Calculations on the (100) face of MoPt5 (Cmmm) (7.8 Å thick) with TM yield a density of states within about 0.2 eV of the Fermi energy of 0.987 states/eV per atom. With DFT (PBEsol), we obtain for RbLiSnCl6 (P312) a K_0 of 14 GPa. With DFT (PBEsol), we obtain for alpha-Cu3V2O8 (P-1) a density of states within about 0.4 eV of the Fermi energy of 0.319 states/eV per atom, a spin polarization ratio near the Fermi energy of -37.27 % and a largest atomic spin magnetic moment of 0.505 Bohr magnetons. With WC, we obtain for a substitutional Ge impurity at the Al site in Ag2ZnAlTe4 (I-4) (sublattice concentration 1/4) (remark: doubtful: it includes the strain energy of another functional's geometry) a substitutional energy of 0.69 eV.